Simulation summary

According to r2SCAN+rVV10, monoclinic AsLa<sub>4</sub>SeTe<sub>2</sub> (P2/m, No. 10) has a wavelength (dip in reflectance) of 670 nm and a reflectance (dip in reflectance) of 11 %.
At the DFT (r2SCAN) level, hexagonal AlC<sub>3</sub>Ti<sub>4</sub> (P6<sub>3</sub>/mmc, No. 194) shows a wavelength (dip in reflectance) of 470 nm and a reflectance (dip in reflectance) of 46 %.